{"formula": "HCOOH* on Cl-precovered Ru(0001), 5.9 Cl nm⁻²", "case": "surface cell area 1.02 nm²", "xc": "rev-vdW-DF2", "shortest O-Ru distance (adsorbate O, surface Ru) [Å]": 2.16, "longest O-C bond length in the adsorbate [Å]": 1.31, "r(C–H) within the adsorbate [Å]": 1.10, "r(O–H) within the adsorbate [Å]": 1.01}